When hexagonal HfZr2 (space group P-62m, hexagonal) is calculated with AM05, the DOS near E_F (about ±0.4 eV) is 1.089 states/eV per atom. We ran DFT (PBEsol) on the (110) surface of Fe3PtPd2 (space group Pmmm) (4.3 Å film) and found that its magnetic moment is 1.72 μ_B/atom. When the (001) surface of ReSeTe (space group F-43m) (10.2 Å film) is calculated with r2SCAN meta-GGA, the WF is 4.64 eV. When a sheet of C3NH5Br (space group P-1) (2 layers) is calculated with r2SCAN+rVV10, the electron affinity (EA) is 2.90 eV. When trigonal Ba2CaScTi2O9 (space group P-3m1, trigonal) is calculated with r2SCAN meta-GGA, the calculated energy gap is 0.00 eV. When tetragonal Ta3Mo2 (space group I4/mmm, tetragonal) is calculated with PET-MAD-S 1.6 (machine-learned potential), the bulk modulus is 175 GPa. We ran r2SCAN meta-GGA on rhombohedral PtPdNi2 (space group R-3m, rhombohedral) and found that its V/N is 13.3 Å³/atom. We ran r2SCAN meta-GGA on tetragonal Zr6Ru2Li3Zn (space group I4mm, tetragonal) and found that its theoretical density is 6.370 g cm⁻³, its average distance from each atom to its closest neighbor is 2.846 Å, its a is 4.664 Å, its c-axis lattice parameter is 20.03 Å, its avg. distance from Zn to its 8 NNs is 2.885 Å and its avg. distance from Li to its 8 NNs is 2.890 Å. When bismuth at the tin position (Bi(Sn)) in trigonal Pb5SnS5Te (space group P3m1, trigonal) (1 in 4) is calculated with r2SCAN+rVV10, the calculated largest energy gap near the Fermi level is 0.303 eV and the calculated gap between the highest occupied and lowest unoccupied levels is 0.000 eV. When a free-standing 2D crystal of monoclinic Mo2ReSSe5 (space group Cm, monoclinic) (2 layers) is calculated with r2SCAN+D3(BJ), the energy of cleavage is 0.51 J/m^2. We ran r2SCAN+SOC on the (001) surface of SbP5 (space group P21/m) (5.4 Å film) and found that its electron affinity (EA) is 4.42 eV. We ran r2SCAN meta-GGA on tetragonal Ta3Pd2 (space group I4/mmm, tetragonal) and found that its V/N is 16.8 Å³/atom. We ran DFT (PBEsol) on monoclinic InGa5N4As2 (space group Cm, monoclinic) and found that its DOS near E_F (about ±0.4 eV) is 0.058 states/eV per atom. We ran r2SCAN+SOC on the (010) surface of orthorhombic Ti3Ru (space group Immm, orthorhombic) (13.3 Å film) and found that its DOS near E_F (about ±0.2 eV) is 1.131 states/eV per atom. We ran r2SCAN meta-GGA on the (100) surface of tetragonal Ni7Ge2Si (space group I4/mmm, tetragonal) (7.2 Å film) and found that its DOS near E_F (about ±0.2 eV) is 0.716 states/eV per atom. We ran mBEEF on the neutral niobium self-interstitial (Nb(i)) in trigonal Nb6Mn3O11 (space group P-3m1, trigonal) (40-atom cell) (remark: not the ground state; doubtful: the moment doesn't fit the electron count, so bands are partly filled on this k-mesh) and found that its total spin moment m_s of the cell is 28.63 Bohr magnetons and its max. atomic spin moment m_s is 4.522 Bohr magnetons.